Formula & Symmetry & Theory & Result & measured \\
\hline
Ca$_4$MnFe$_3$O$_{10}$ & P2$_1$/c, monoclinic & Boltzmann equation in r2SCAN+U & share of the lattice thermal conductivity that is tunnelling between modes at 300 K by the Boltzmann equation in r2SCAN+U 20.20 %; mean width of the phonons, as a share of their frequency, at 300 K by the Boltzmann equation in r2SCAN+U 2.87 % & - \\
Y$_2$MnFeO$_6$ & P2$_1$/c, monoclinic & Boltzmann equation in r2SCAN+U & share of the lattice thermal conductivity that is tunnelling between modes at 300 K by the Boltzmann equation in r2SCAN+U 14.99 %; mean width of the phonons, as a share of their frequency, in r2SCAN+U at 300 K 2.9 % & - \\
Cu$_2$ZnMn$_3$O$_8$ & P4$_3$32, cubic & Boltzmann equation in r2SCAN+U & share of the lattice thermal conductivity that is tunnelling between modes at 300 K by the Boltzmann equation in r2SCAN+U 11.11 %; mean width of the phonons, as a share of their frequency, at 300 K by the Boltzmann equation in r2SCAN+U 2.16 % & - \\
Cu2HgO4 & I41/a & Boltzmann equation in r2SCAN+U & share of the lattice thermal conductivity that is tunnelling between modes at 300 K by the Boltzmann equation in r2SCAN+U 6.70 %; ratio of the best direction's lattice thermal conductivity to the worst's at 300 K by the Boltzmann equation in r2SCAN+U 1.38; lattice thermal conductivity in its worst direction at 300 K by the Boltzmann equation in r2SCAN+U 4.79 W/(m K); mean width of the phonons, as a share of their frequency, in r2SCAN+U at 300 K 1.8 %; mean lattice thermal conductivity in r2SCAN+U at 300 K 5.40 W/(m K) & - \\
Cu$_2$FeO$_4$ & Imma, orthorhombic & Boltzmann equation in r2SCAN+U & share of the lattice thermal conductivity that is tunnelling between modes at 300 K by the Boltzmann equation in r2SCAN+U 12.99 %; mean width of the phonons, as a share of their frequency, in r2SCAN+U at 300 K 3.0 % & - \\
Mg$_3$NiO$_4$ & Pm$\bar{3}$m, cubic & Boltzmann equation in r2SCAN+U & share of the lattice thermal conductivity that is tunnelling between modes at 300 K by the Boltzmann equation in r2SCAN+U 1.64 %; mean width of the phonons, as a share of their frequency, in r2SCAN+U at 300 K 0.9 % & - \\
double perovskite barium manganese tungstate & - & Boltzmann equation in r2SCAN+U & share of the lattice thermal conductivity that is tunnelling between modes at 300 K by the Boltzmann equation in r2SCAN+U 7.87 %; mean width of the phonons, as a share of their frequency, in r2SCAN+U at 300 K 2.2 % & - \\
double perovskite strontium copper tellurate & - & Boltzmann equation in r2SCAN+U+rVV10 & share of the lattice thermal conductivity that is tunnelling between modes at 300 K by the Boltzmann equation in r2SCAN+U 11.00 %; mean width of the phonons, as a share of their frequency, at 300 K by the Boltzmann equation in r2SCAN+U 3.50 % & - \\
ilmenite-type CuVO3 & R-3 & Boltzmann equation in r2SCAN+U & share of the lattice thermal conductivity that is tunnelling between modes at 300 K by the Boltzmann equation in r2SCAN+U 15.24 %; ratio of the best direction's lattice thermal conductivity to the worst's at 300 K by the Boltzmann equation in r2SCAN+U 1.90; lattice thermal conductivity in its worst direction at 300 K by the Boltzmann equation in r2SCAN+U 2.20 W/(m K); mean width of the phonons, as a share of their frequency, at 300 K by the Boltzmann equation in r2SCAN+U 4.68 %; mean lattice thermal conductivity in r2SCAN+U at 300 K 3.50 W/(m K) & - \\
Ti$_2$VO$_4$ & Fdd2, orthorhombic & Boltzmann equation in r2SCAN+U & share of the lattice thermal conductivity that is tunnelling between modes at 300 K by the Boltzmann equation in r2SCAN+U 4.47 %; mean width of the phonons, as a share of their frequency, at 300 K by the Boltzmann equation in r2SCAN+U 1.33 % & - \\
tialite (aluminium titanate) & - & Boltzmann equation in r2SCAN+U & share of the lattice thermal conductivity that is tunnelling between modes at 300 K by the Boltzmann equation in r2SCAN+U 6.74 %; ratio of the best direction's lattice thermal conductivity to the worst's at 300 K by the Boltzmann equation in r2SCAN+U 1.12; lattice thermal conductivity in its worst direction at 300 K by the Boltzmann equation in r2SCAN+U 11.61 W/(m K); mean width of the phonons, as a share of their frequency, at 300 K by the Boltzmann equation in r2SCAN+U 2.44 %; mean lattice thermal conductivity in r2SCAN+U at 300 K 12.4 W/(m K) & thermal conductivity 2 W/(m K) \\
LiVOF$_3$ & P2$_1$, monoclinic & Boltzmann equation in r2SCAN+U & share of the lattice thermal conductivity that is tunnelling between modes at 300 K by the Boltzmann equation in r2SCAN+U 20.00 %; mean width of the phonons, as a share of their frequency, at 300 K by the Boltzmann equation in r2SCAN+U 6.50 % & - \\
Fe2P2O7 & P21/c & Boltzmann equation in r2SCAN+U & share of the lattice thermal conductivity that is tunnelling between modes at 300 K by the Boltzmann equation in r2SCAN+U 32.49 %; mean width of the phonons, as a share of their frequency, in r2SCAN+U at 300 K 7.2 % & - \\
LiMnVO$_4$ & Cmcm, orthorhombic & Boltzmann equation in r2SCAN+U & share of the lattice thermal conductivity that is tunnelling between modes at 300 K by the Boltzmann equation in r2SCAN+U 6.80 %; mean width of the phonons, as a share of their frequency, in r2SCAN+U at 300 K 4.2 % & - \\
SrZnCr(PO$_4$)$_2$ & P$\bar{1}$, triclinic & Boltzmann equation in r2SCAN+U & share of the lattice thermal conductivity that is tunnelling between modes at 300 K by the Boltzmann equation in r2SCAN+U 21.03 %; mean width of the phonons, as a share of their frequency, at 300 K by the Boltzmann equation in r2SCAN+U 3.03 % & - \\
molybdenum triiodide (MoI$_3$) & P6$_3$/mcm, hexagonal & Boltzmann equation in r2SCAN+U+rVV10 & share of the lattice thermal conductivity that is tunnelling between modes at 300 K by the Boltzmann equation in r2SCAN+U 2.38 %; mean width of the phonons, as a share of their frequency, at 300 K by the Boltzmann equation in r2SCAN+U 1.36 % & - \\